Calculated properties

MS2 run on Mo₂S₃Se (space group P3m1, trigonal) (remark: doubtful: it includes the strain energy of another functional's geometry) finished: formation energy from the elements = -0.84 eV per atom
vdW-DF run on TiWO5 (space group Amm2), -4.5% biaxial strain in the (100) plane, other dimensions held finished: electronic DOS in a window of about ±0.2 eV centered on the Fermi energy = 0.105 states/eV per atom
PBE0@PBE run on Al8P5As3 (space group Pm), on the lattice of Ga8P5As3 finished: computed direct band gap = 3.099 eV
PET-MAD-S 1.6 (machine-learned potential) run on Zn₆CN₂Te (space group Pmn2₁, orthorhombic), +3.6% equibiaxial strain in (100) finished: atomic volume = 19.1 Å³/atom
DFT-LDA run on Janus SnSSe (space group P3m1, trigonal), under an applied pressure of 1.5 GPa finished: computed direct band gap = 0.992 eV
Tersoff (force field) run on SiGe (space group R3, rhombohedral) finished: bulk modulus = 86 GPa
GGA-PBE run on AgInTe2 (space group R-3m) finished: electronic DOS in a window of about ±0.2 eV centered on the Fermi energy = 0.527 states/eV per atom, ⟨vF⟩ = 6.309 10⁵ m/s
DFT-LDA run on WO₃ (tungstic oxide) (space group P2₁/c, monoclinic) (remark: doubtful) finished: electron effective mass = 0.71 m₀
GGA-PBE run on TiReSi (space group P6̄2m, hexagonal) finished: electronic DOS in a window of about ±0.2 eV centered on the Fermi energy = 0.248 states/eV per atom
PBE0 run on WS2 (space group P63/mmc), -3% biaxial strain in the (0001) plane, other dimensions held finished: computed direct band gap = 3.512 eV [experiment: unstrained WS2 (P63/mmc): smallest direct gap 1.98 eV (300 K, A exciton transition energy, exciton binding not added)]
GGA-PBEsol run on C7Sn (space group Cm) (remark: without LO-TO splitting) finished: highest phonon wavenumber at q = 0 (without LO–TO splitting) = 1457 1/cm
GGA-PBE run on MgCd₃O₄ (space group P3m1, trigonal), -0.5% strain applied along the [0001] axis finished: σ_uniaxial (tensile > 0) = -0.399 GPa
PET-OMAD-S+D3(BJ) (machine-learned potential) run on Sc3AlN4 (space group P4/mmm), -1.2% uniaxial strain along [110] finished: atomic volume = 10.2 Å³/atom
GGA-PBEsol run on Co₃Cu₃Cd₂N₂ (space group P4̄m2, tetragonal), +1.6% equibiaxial strain in (001) finished: electronic DOS in a window of about ±0.2 eV centered on the Fermi energy = 0.420 states/eV per atom, DOS spin polarization near EF = -13.30 %, largest atomic spin magnetic moment = 0.902 Bohr magnetons, strain energy per atom = 5.336 meV atom⁻¹, avg. in-plane stress (+ = tension) = 4.648 GPa
GGA-PBE run on SiO2 (space group P6222), +1.5% biaxial strain in the (0001) plane finished: strain energy per atom = 2.749 meV atom⁻¹, avg. in-plane stress (+ = tension) = 2.185 GPa
r2SCAN+rVV10 run on InS (indium monosulfide) (space group P6₃/mmc, hexagonal), atoms initially in the NiAs-type arrangement finished: electronic DOS in a window of about ±0.2 eV centered on the Fermi energy = 0.310 states/eV per atom, ⟨vF⟩ = 7.587 10⁵ m/s